Simulation summary

Compound & Symmetry & Functional & Near-Fermi-level density of states (DOS, window half-width ≈ 0.4 eV) [states/eV per atom] \\
\hline
Hf2Ta & P3m1 & LDA & 1.289 \\